First-principles data

Within evGW@r²SCAN, VGaO4 [Fd-3m, #227] is found to have a theoretical band gap of 5.97 eV. Within WC, K2Pt3Se4 [Fmmm] is found to have a theoretical band gap of 0.73 eV. PdRuTi4 [P4/mmm, #123] (-2% biaxial strain in the (001) plane) was studied in r²SCAN, where its theoretical band gap equals 0.00 eV. Within evGW@r²SCAN, ZrAgIn [F-43m] (remark: doubtful: the gap is so narrow that the bands may be crossed or inverted) is found to have a theoretical band gap of 0.09 eV. TiHfC2 [P4/mmm, #123] was studied in r²SCAN, where its theoretical band gap equals 0.00 eV. cubic Laves phase Cr2Ti (+2.25% shear strain between [001] and [110]) was studied in HSE06, where its theoretical band gap equals 0.00 eV. Within LDA (VWN), Hf3TiSSe7 [P3m1, #156] is found to have a theoretical band gap of 0.00 eV. ZnSb2Se [R3m, #160] was studied in HISS+SOC, where its theoretical band gap equals 0.52 eV. Within HISS, ZnNiY2 [Fm-3m, #225] is found to have a theoretical band gap of 0.00 eV. Within r²SCAN+SOC, PbBaC4N4S4 [C2, #5] is found to have a theoretical band gap of 2.77 eV. Ba2SH2 [P-3m1, #164] (at 1.5 GPa) was studied in r²SCAN+D3(BJ), where its theoretical band gap equals 2.43 eV. NbW [Fd-3m, #227] was studied in PBEsol, where its theoretical band gap equals 0.00 eV. Li2TlPO4 [I-42m] was studied in r²SCAN, where its theoretical band gap equals 3.88 eV. Within DD-RSH-CAM, LiClF2 [R-3m, #166] is found to have a theoretical band gap of 6.30 eV. Y2RbCsO4 [P-6m2, #187] (on the lattice of CsRbLa2O4) was studied in HISS, where its theoretical band gap equals 4.97 eV. InTiSc [Cmcm, #63] was studied in r²SCAN, where its theoretical band gap equals 0.00 eV. Within r²SCAN+SOC, GaZn2La3 [P4/mmm, #123] (+0.75% biaxial strain in the (100) plane) is found to have a theoretical band gap of 0.00 eV. Measurements on unstrained ZnO (wurtzite, P63mc) find a band gap of 3.37 eV (bulk). rock-salt ZnO [Fm-3m, #225] (-1.5% uniaxial strain along [001]) was studied in HSE06, where its theoretical band gap equals 2.48 eV. Within HISS+SOC, SnAg2Au2Ba2Ge3 [C2, #5] is found to have a theoretical band gap of 0.00 eV. Within SG4, Rh2BaAs [R-3m, #166] (on the lattice of BaRh2Sb) is found to have a theoretical band gap of 0.00 eV. PtTeSe [Pmn21, #31] was studied in SG4, where its theoretical band gap equals 0.00 eV. Within HSE06, CaMgC3 [Pmn21] is found to have a theoretical band gap of 1.93 eV. When unstrained WS2 (2H, P63/mmc) is measured, the band gap is 1.4 eV (bulk, indirect). 2H-WS2 [P63/mmc] (+1.12% shear strain between [11-20] and [0001]) was studied in GFN1-xTB (tight binding) (remark: doubtful: it relaxed to a cell whose proportions differ from the given one's by over 8%), where its theoretical band gap equals 1.84 eV. Mg2Si2GeO8 [C2, #5] was studied in r²SCAN, where its theoretical band gap equals 5.09 eV.